{"compound": "gallium nitride", "system": "cadmium–silicon defect pair (Cd_{Ga}–Si_{Ga}), charge +1, spin 1/2, about C1 symmetry, nucleus: Ga with 4 N at 1.93 to 1.95 Å, 1.95 Å from the atom with the most spin, the lower in isotropic coupling's size of 2 such", "method": "HSE06", "remark": "the isotropic part lacks core polarization", "isotropic hf interaction constant a of ⁶⁹Ga [MHz]": -85.0, "dipolar hyperfine coupling T(⁶⁹Ga) (A∥ = A_iso + 2T) [MHz]": 1.26}
{"compound": "otherwise H-passivated Si(001)-(2×1) surface", "system": "band of the antisymmetric deformation of GeH3 bonded to Ge (2 modes per cell) at the reacting site after the step Ge2H6(g) → Ge2H5* + H* (at the two atoms of one dimer (bare Ge and bare Ge)), 2.4 nm² cell", "method": "r²SCAN+rVV10", "remark": "not checked against measurements; the product may have lower forms", "IR intensity per cell with the field normal to the surface [km/mol]": 15}
{"compound": "a-InGaZnO (In:Ga:Zn = 1:3:2)", "system": "O atom (of a hydroxyl; neighbours Ga at 2.00 Å (which has 5 O), In at 2.38 Å (6 O); H at 0.966 Å; 0.97 Å from the defect) at interstitial H (charge -1; as a hydroxyl; nearest metals Ga at 2.4 Å, Ga at 2.7 Å, Ga at 2.7 Å, In at 2.7 Å and In at 2.8 Å)", "method": "r²SCAN", "remark": "not checked against measurements; a learned potential made the glass; metals trap two of the electrons, and in HSE06 such forms are almost never as stable as charge +1; without the cell's charged background, about 0.2 eV higher per unit of positive charge; with the core hole its sign may differ", "initial-state chemical shift of the O 1s binding energy from its mean in the defect-free film [eV]": -0.02, "initial-state chemical shift of the O 1s XPS binding energy from the same atom's defect-free value [eV]": 0.03}
{"compound": "a-InGaZnO (In:Ga:Zn = 10:1:1)", "system": "Ga atom (bonded to 5 O; 3.65 Å from the defect) at interstitial H (charge -1; as H on metal; nearest metals In at 1.7 Å, In at 2.0 Å, In at 3.1 Å, In at 3.5 Å and Ga at 3.7 Å)", "method": "r²SCAN", "remark": "such values missed their lab check; a learned potential made the glass; usually not the lowest form at this charge", "⁷¹Ga quadrupole coupling constant (C_Q) [MHz]": 20.6, "electric field gradient asymmetry parameter": 0.66}
{"compound": "hexagonal silicon carbide", "space_group": "P6_3mc", "system": "interstitial C at the C core of the Frank partial of vacancy type, 4H polytype, Burgers vector 1/4[0001], line along ⟨11-20⟩, fault plane (0001), lowest core structure found, one defect per 12.3 Å of line", "method": "HSE06 on r²SCAN geometries", "remark": "not checked against measurements", "(0/-1) transition level above the bulk valence band maximum for the defect in bulk material [eV]": 2.53, "(-1/-2) transition level above the bulk valence band maximum for the defect in bulk material [eV]": 2.74}
{"compound": "CdTe (F-43m) with Na on 3.12% of the Cd sites (4.5×10²⁰ cm⁻³)", "system": "periodic array of neutral dopants, at the undoped r2SCAN+rVV10 lattice, no spin-orbit coupling", "method": "LAK on r²SCAN geometries", "remark": "not checked against measurements", "Fermi energy below the valence band edge for jellium doping of the pure host to the same hole density [eV]": 0.125}
{"compound": "AlH(CH3)2 adsorbed on Al/Cu-terminated θ-CuAl2(101)", "method": "RPBE//rev-vdW-DF2", "remark": "the same calculation in rev-vdW-DF2 missed its lab check on binding energies", "Gibbs free energy change on adsorption (harmonic) at 200 °C and 10 Pa [eV]": 0.52, "Gibbs free energy change on adsorption (harmonic) at 300 °C and 10 Pa [eV]": 0.78, "Gibbs free energy change on adsorption (harmonic) at 400 °C and 10 Pa [eV]": 1.03}
{"compound": "gas-phase reaction Hf(NH2)F3 + NH3 → Hf(NH2)2F2 + HF", "method": "ωB97M-V//ωB97X-D3(BJ)", "remark": "this method missed its lab check on transition metals' reaction enthalpies", "298 K reaction enthalpy [kJ mol⁻¹]": 110.8, "molar Gibbs energy change on reaction at 100 °C and a pressure of 1 bar [kJ mol⁻¹]": 113.0, "molar Gibbs energy change on reaction at 200 °C and a pressure of 1 bar [kJ mol⁻¹]": 113.1, "molar Gibbs energy change on reaction at 300 °C and a pressure of 1 bar [kJ mol⁻¹]": 112.8, "molar Gibbs energy change on reaction at 400 °C and a pressure of 1 bar [kJ mol⁻¹]": 112.4}
{"compound": "beta-Ga2O3", "space_group": "C2/m", "system": "Hf on Ga's site next to N on O's site, charge 0, on the O site with 4 Ga at 1.87 to 2.07 Å and the Ga site with 6 O at 1.94 to 2.07 Å", "method": "r²SCAN", "remark": "such values missed their lab check", "initial-state chemical shift of the oxygen 1s binding energy, referenced to the perfect lattice, for the atom with the higher value of 2 distinct kinds lying 3.1 Å from the centre of the defect [eV]": 0.06, "initial-state O 1s core-level binding-energy shift relative to the perfect crystal, averaged over 2 atoms 3.8 Å from the defect center [eV]": -0.15, "initial-state O 1s core-level binding energy shift relative to the pristine crystal for an atom 4.1 Å from the defect center [eV]": 0.20}
{"compound": "non-crystalline In-Zn oxide of metal composition In:Zn = 5:1", "system": "In atom (bonded to 5 O; to 6 O without the defect; 3.75 Å from the defect) at interstitial H (charge -1; as a hydroxyl; nearest metals In at 2.7 Å, In at 2.7 Å, In at 2.9 Å, In at 3.3 Å and In at 3.3 Å)", "method": "HSE06 on r²SCAN geometries", "remark": "such values missed their lab check, which had only other elements; a learned potential made the glass; metals trap two of the electrons, and in HSE06 such forms are almost never as stable as charge +1; includes a lasting rearrangement of the glass; the sign means little, as η is near 1", "nuclear quadrupole interaction constant C_Q(¹¹⁵In) [MHz]": -305}
{"compound": "aluminum nitride", "system": "titanium interstitial defect (Ti_{i}), charge +2, 2 unpaired electrons, no free-carrier scattering, averaged over directions", "method": "HSE06 (partly with r²SCAN force constants) + T-matrix and Boltzmann transport", "remark": "the same calculation in r2SCAN missed its lab check on dopants that give free carriers; the defect's scattering is probably a little low; leaves out scattering by the defect's spin or reorientation", "κ_lat(300 K) at a defect concentration of 1×10¹⁷ cm⁻³ [W/(m K)]": 339, "lattice thermal conductivity (LTC) with 1 × 10^18 defects/cm^3 at T = 300 K [W/(m K)]": 332, "κL at 300 K with 1 × 10¹⁹ defects/cm³ [W/(m K)]": 283, "phononic thermal conductivity at 300 K with 1 × 10²⁰ defects per cubic centimeter [W/(m K)]": 149, "kL (300 K, defect conc. 1e21 cm⁻³) [W/(m K)]": 52.6}
{"compound": "clean Ta-terminated θ-TaN(0001)", "system": "etch step CHF3(g) → CF (on 3 Ta) + F (on 1 Ta) + F (on 3 Ta) + H (on 1 Ta), where that H hasn't left its own atom, but only leans on the surface (CHF3 breaking its C-F bond), 0.89 nm² cell", "method": "transition-state theory on RPBE//r²SCAN+rVV10", "remark": "not checked against measurements; a structure isn't fully relaxed; its electronic state is in doubt; the surface is metastable, as it has a lower form", "log10 of the rate in s⁻¹ at which a free site reacts over the barrier with the gas at 1 Torr, 25 °C": -17.5, "log10 of the rate in s⁻¹ at which a free site reacts over the barrier with the gas at 1 Torr, 250 °C": -8.8, "log10 of the rate in s⁻¹ at which a free site reacts over the barrier with the gas at 1 Torr, 600 °C": -3.9}
{"compound": "orthorhombic titanium disilicide", "space_group": "Fddd", "system": "C54 structure, axes b < a < c, in compression along [100], other stresses relaxed", "method": "r²SCAN", "lowest elastic wave modulus when strained 10% in compression [GPa]": 34.8}
{"compound": "monoclinic ZrO2", "space_group": "P21/c", "system": "interstitial C, net spin 1 μB at charge +3 and 0 μB at charge +2, in a metastable form at charge +3", "method": "HISS", "remark": "one charge is never the lowest (negative U); such values missed their lab check", "free-to-bound emission linewidth at 0 K (electron capture in charge state +3) [eV]": 0.72}
{"compound": "hydrolytic scission of the Si–O linkage of Si(NH2)3-OSiH3, a molecular model of silicon oxynitride, facilitated by NH3 in aqueous medium", "system": "3 further explicit waters, etchant at 1 mol/L, associative path", "method": "PBE0-D3(BJ)/SMD//B3LYP-D4", "remark": "this method missed its lab check; probably overstates the barrier, as another protonated group would leave first", "Gibbs free energy barrier at 25 °C (largest rise from the reactants or any preceding minimum, including off-path minima) [kJ mol⁻¹]": 73.0, "base-10 logarithm of the per-bond Eyring rate in s⁻¹ at 25 °C and an etchant concentration of 1 mol L⁻¹": 0.0}
{"compound": "the reaction CHCHCHCHCH* → CHCHCHCHC* + H* on Al/Ru-terminated RuAl(110)", "method": "rev-vdW-DF2", "d(C–H) at the transition state for the bond being cleaved [angstrom]": 1.44, "ν‡ (magnitude of the imaginary frequency, fixed slab) [cm-1]": 543, "transition-state net Bader charge of the adsorbate [e]": -1.24, "zero-point energy contribution to the forward activation barrier [eV]": -0.11}
{"compound": "Al(CH3)BrCl adsorbed on Al-terminated D023-ZrAl3(110)", "method": "rev-vdW-DF2", "d(C–H) in the adsorbate [angstrom]": 1.10, "d(Al–Cl) in the adsorbate [angstrom]": 2.38}
{"compound": "the reaction AlH2(CH2CHCH2)* → AlH(CH2CHCH2)* + H* on Al-terminated Ni2Al3(10-11)", "method": "optB88-vdW//rev-vdW-DF2", "remark": "the same calculation in rev-vdW-DF2 missed its lab check; the barrier may be too low, as DFT didn't follow the whole path", "energy barrier for the surface reaction from the adsorbed initial state [eV]": 0.53, "saddle-point energy with respect to the gaseous reactant [eV]": -2.11}
{"compound": "reaction Si3H8* + Cl* → SiH3SiH2SiH2* + HCl* on Ni-terminated δ-Ni2Si(100) (axes b < a < c) precovered with 5.7 Cl per nm²", "system": "1.05 nm² cell", "method": "r²SCAN+rVV10//rev-vdW-DF2", "remark": "not checked against measurements; an adsorbed state may be short-lived; it may split as it lands; an adsorbate has partly split", "ΔE of reaction with adsorbates at infinite separation [eV]": -0.02}
{"compound": "monoclinic hafnium oxide", "system": "silicon–tungsten defect pair (Si_{Hf}–W_{Hf}), net spin 1 μB at charge +1 and 2 μB at charge 0, in a metastable form at charge 0", "method": "HSE06", "remark": "the host also self-traps holes; such values missed their lab check", "photoluminescence linewidth at 0 K for recombination of a valence-band hole with the defect in charge state 0 [eV]": 0.53}
{"compound": "extra H atom at an interstitial site near the amorphous Al2O3/amorphous Si3N4 interface", "system": "4.0 Å into the amorphous Si3N4 from interface 2, bonded to 1 N at charge +1, bonded to 1 N at charge -1", "method": "HISS", "remark": "one site in one model; one charge is only metastable; the H stays a proton, with its electrons on the stack's own atoms; the same calculation in HSE06 missed its lab check", "(+1/0) charge transition level above the VBM of amorphous Si3N4 [eV]": 5.94}
{"compound": "germanium", "system": "carbon–carbon defect pair (C_{Ge}–C_{Ge}), net spin 0 μB at charge -2 and 1 μB at charge -3, in a metastable form at charge -2", "method": "HSE06", "remark": "the pair isn't bound at some charges", "(2-/3-) defect level above the top of the valence band [eV]": 0.67, "(2-/3-) defect level below the bottom of the conduction band [eV]": 0.12}
{"compound": "BH2OC(CH3)(CHC(CH3)(O)) adsorbed on Ir(100)", "method": "rev-vdW-DF2", "remark": "this method missed its lab check; a bond is so stretched that an adsorbate may be little more than its pieces; a lower, chelated state may have been missed; some starts fell apart, so it may be short-lived", "Ead (negative = bound) [eV]": -2.33, "ΔEf [BH3(g)/H2O(g)/CH4(g)/H2(g) reference] [eV]": 1.23}
{"compound": "β-Si3N4(0001) functionalized with 6.0 NH2 and 6.0 NH per square nanometer", "system": "reaction N-H* + SiH3Me → N-SiH2Me* + H2 (first ligand exchange), 1.50 nm² cell", "method": "transition-state theory on rev-vdW-DF2//r²SCAN+rVV10", "remark": "r2SCAN+rVV10 missed its lab check on barriers", "decadic logarithm of the rate of passage over the barrier (s⁻¹ per empty site) starting from gas at 1 Torr and 100 °C": -12.8, "decadic logarithm of the rate of passage over the barrier (s⁻¹ per empty site) starting from gas at 1 Torr and 200 °C": -9.7, "decadic logarithm of the rate of passage over the barrier (s⁻¹ per empty site) starting from gas at 1 Torr and 300 °C": -7.6, "decadic logarithm of the rate of passage over the barrier (s⁻¹ per empty site) starting from gas at 1 Torr and 400 °C": -6.2, "log10 of the rate constant (s⁻¹) for reaction from the adsorbed state at 100 °C": -6.5, "log10 of the rate constant (s⁻¹) for reaction from the adsorbed state at 200 °C": -2.8}